Simulation summary

Task: estimate the a mean-field microkinetic model on rev-vdW-DF2 (worse than guessing on published processes) result for thermal ALD of NiSi on Ni/Si-terminated NiSi(111) from Ni(Me-amd)2, then SiH4 (doses: 10 Pa for 2 s then 100 Pa for 10 s, with 5 s purges, Me-amd: N,N'-dimethylacetamidinate) (remark: this model missed its lab check; growth from the precursor alone may be false; the precursor already loosens a ligand as it lands; the model has no sink for the precursor's carbon, so any that stays limits growth; saturation is unsure, as dense layers rebuild the surface; by-products leave only because the model's crowding weakens their binding; unlimited, CVD-like growth from an endless supply of gas, off the film's composition, with solid C favoured).
Answer: net areal density of Ni atoms added per cycle at 200 °C 2.8 atoms/nm², net areal density of Si atoms added per cycle at 200 °C 5.5 atoms/nm², net areal density of Ni atoms added per cycle at 300 °C 50 atoms/nm² and net areal density of Si atoms added per cycle at 300 °C 100 atoms/nm²

Q: What does a mean-field microkinetic model on r2SCAN+rVV10//rev-vdW-DF2 (worse than guessing on published processes) give for thermal ALD of Ni2Si on Ni-terminated δ-Ni2Si(100) (axes b < a < c) from Ni(CH2CHCH2)Cp, then SiH3CH3 (doses: 10 Pa for 2 s then 100 Pa for 10 s, with 5 s purges) (remark: this model missed its lab check; growth from the precursor alone may be false; the precursor already loosens a ligand as it lands; the model has no sink for the precursor's carbon, so any that stays limits growth; saturation is unsure, as dense layers rebuild the surface; no growth of Ni2Si, with solid C favoured; that may be false, as this functional puts deposition too far uphill; not yet steady)?
A: The net areal density of Ni atoms added per cycle at 100 °C is 0.00 atoms/nm² and the net areal density of Si atoms added per cycle at 100 °C is 0.0061 atoms/nm².

Task: estimate the a mean-field microkinetic model on RPBE//rev-vdW-DF2 (worse than guessing on published processes) result for thermal ALD of NiSi2 on Si-terminated NiSi2(111) using Ni(iPr-dad)2 followed by SiH2Cl2 (doses: 10 Pa for 2 s then 100 Pa for 10 s, with 5 s purges, iPr-dad: 1,4-diisopropyl-1,4-diazabutadiene) (remark: this model missed its lab check; growth from the precursor alone may be false; the model has no sink for the precursor's carbon, so any that stays limits growth; some by-products' volatility is assumed; saturation is unsure, as dense layers rebuild the surface; no growth of NiSi2; that may be false, as this functional puts deposition too far uphill).
Answer: net areal density of Ni atoms added per cycle at 100 °C 0.00 atoms/nm², net areal density of Si atoms added per cycle at 100 °C 0.00 atoms/nm², net areal density of Ni atoms added per cycle at 200 °C 0.00 atoms/nm², net areal density of Si atoms added per cycle at 200 °C 0.00 atoms/nm², net areal density of Ni atoms added per cycle at 300 °C 0.00 atoms/nm² and net areal density of Si atoms added per cycle at 300 °C 0.00 atoms/nm²